Calculated properties

1. SrPdAgSi2 (I-4m2): PET-OMat-S (machine-learned potential) elastic constant C44 47.08 GPa, Poisson's ratio (Hill average) 0.284, longitudinal speed of sound in a polycrystal 4.779 km/s, transverse speed of sound in a polycrystal 2.624 km/s, elastic Debye temperature 323.5 K